DFT results

According to transition-state theory on r2SCAN+rVV10, the reaction O-H* + Ru(dmbd)(CO)3 → O-Ru(CO)3(dmbd·H)* (Ru(dmbd)(CO)3 = tricarbonyl(2,3-dimethylbutadiene)ruthenium) on (2×1)-reconstructed Si(100) with each dimer capped by one OH and one H (OH groups all on the same side of the row) (10 Pa gas pressure, 1.18 nm² cell) (remark: this method missed its lab check on sticking probabilities; the saddle may be that of another motion) has an Arrhenius activation energy for reaction from the adsorbed state (250 °C) of 1.34 eV, a log10 of the pre-exponential factor for the reaction from the adsorbed state in s⁻¹ at 250 °C of 12.5, a common logarithm of the forward reaction rate coefficient (per second, from the adsorbed state) at 250 °C of -0.4, a log10(k_−1/s⁻¹) for the reverse step at 250 °C of 3.0 and a log10 of the forward turnover frequency in s⁻¹ at 250 °C, neglecting the reverse reaction of -8.7.
At the optB88-vdW//r2SCAN+rVV10 level, the reaction Ru(EtCp)2 → C14H17Ru* + H* (by C-H scission; Ru(EtCp)2 = bis(ethylcyclopentadienyl)ruthenium) at a full inhibitor layer of aniline (bound by aniline + OH* → C6H6N* + H2O; 2.7 per nm²), less one molecule per cell, on amorphous MoO3 with 4.1 OH/nm² (model of the native oxide on Mo) (1.46 nm² surface unit cell) (remark: not checked against measurements; from a constrained structure, not a true saddle; its electronic state is in doubt; one patch of a glass that a learned potential made) shows an ETS relative to the separated reactants of 0.06 eV, a surface reaction barrier starting from the adsorbed state of 1.31 eV and a transition-state energy difference between the inhibited and uninhibited surfaces (inhibited − uninhibited, each at its best site) of 0.18 eV.
According to rev-vdW-DF2//r2SCAN+rVV10, the reaction [C6H6N]* + Hf(MeCp)2Me(OMe) → Me* + [C6H6N]Hf(MeCp)2(OMe)* (Hf(MeCp)2Me(OMe) = methoxo(methyl)bis(methylcyclopentadienyl)hafnium) at a full inhibitor layer of aniline (bound by aniline → C6H6N* + ½ H2; 2.7 per nm²) on bare W(110) surface (1.48 nm² surface unit cell) (remark: not checked against measurements; an unconfirmed saddle) has an ETS relative to the separated reactants of 0.58 eV and a surface reaction barrier starting from the adsorbed state of 1.44 eV.
According to transition-state theory on rev-vdW-DF2//r2SCAN+rVV10, the reaction CCTBA → Co2(CO)5(C6H10)* + CO* (CCTBA = dicobalt hexacarbonyl tert-butylacetylene) at a full inhibitor layer of aniline (bound by aniline → C6H6N* + ½ H2; 1.9 per nm²) on bare Ru(0001) surface (10 Pa gas pressure, 1.57 nm² cell) (remark: not checked against measurements; from a constrained structure, not a true saddle; the top may be a constrained point on the way into the layer; with estimated vibrations) has an Arrhenius activation energy for reaction from the adsorbed state (250 °C) of 0.00 eV, a common logarithm of the forward reaction rate coefficient (per second, from the adsorbed state) at 250 °C of 9.7 and a lg of the reactive collision probability at the surface at 250 °C of -1.1.